Computed values

Mo4S6TeSe (P1) was studied in BEEF-vdW (remark: doubtful: it includes the strain energy of another functional's geometry), where its enthalpy of mixing ΔH_mix from the Cm end members Mo2S3Te and Mo2S3Se equals -0.433 meV atom⁻¹.